DFT results

compound & case & method & remark & segregation energy from the film's middle (negative if favorable) [eV per Dy] \\
\hline
a free-standing (001) film of 6 cation layers cut from monoclinic (P21/c) Hf0.5Zr0.5O2 & Hf and Zr in alternate planes, 2×1 cell, bare, doped with 2 Dy for Hf and 1 O vacancy per 53 Å² cell, dopants in the second cation layer at the face with the lower vacuum level before doping & r²SCAN on r²SCAN+rVV10 geometries & the same calculation in r2SCAN+rVV10 missed its lab check & -0.062 \\